Task: estimate the hybrid DFT (HSE06) result for Nb (P6_3/mmc).
Answer: DOS within ~0.4 eV of EF 0.631 states/eV per atom

Q: What does DFT (LDA) give for AlB2-type TiB2?
A: The DOS within ~0.4 eV of EF is 0.143 states/eV per atom.

Q: What does DFT (LDA) give for Mg2Sc2Ag3Zn (P-4m2)?
A: The DOS within ~0.4 eV of EF is 0.598 states/eV per atom.

Task: estimate the r2SCAN+SOC result for a neutral N monovacancy (V_{N}) in Zr5Ge3N (P6_3/mcm) (cell size N_atoms = 36).
Answer: DOS within ~0.4 eV of EF 0.450 states/eV per atom

Q: What does GFN1-xTB (tight binding) give for O-site F (F_{O}) in α-Ti2O3 (4.17% F substitution)?
A: The DOS within ~0.4 eV of EF is 1.700 states/eV per atom.

Q: What does DFT-PBEsol give for neutral Fe on the Mn site (Fe_{Mn}) in MnFeB2 (Amm2) (cell size N_atoms = 24)?
A: The DOS within ~0.4 eV of EF is 0.636 states/eV per atom, the spin polarization P close to the Fermi level is -27.52 %, the net spin magnetization integrated over the cell is 17.47 μ_B and the maximum spin magnetic moment on a single atom is 1.689 μ_B.

Task: estimate the hybrid DFT (HSE06) result for YbCuBi (Cmc2_1).
Answer: DOS within ~0.4 eV of EF 0.059 states/eV per atom

Task: estimate the rev-vdW-DF2 result for D022 NbPd3 (I4/mmm).
Answer: DOS within ~0.4 eV of EF 0.519 states/eV per atom

Q: What does r2SCAN+rVV10 give for a neutral Ni monovacancy (V_{Ni}) in NiAl7 (Fm-3m) (cell size N_atoms = 64) (remark: doubtful)?
A: The DOS within ~0.4 eV of EF is 0.428 states/eV per atom.

Task: estimate the HISS result for Rh6B2Sn3Bi2 (P-62m).
Answer: DOS within ~0.4 eV of EF 0.310 states/eV per atom

Task: estimate the DFT (r2SCAN) result for Sc-site Ag (Ag_{Sc}) in Sc2C (P-3m1) (1 out of 18).
Answer: DOS within ~0.4 eV of EF 0.636 states/eV per atom

Task: estimate the optB86b-vdW result for Hf2TeSe5 (Pm).
Answer: DOS within ~0.4 eV of EF 0.218 states/eV per atom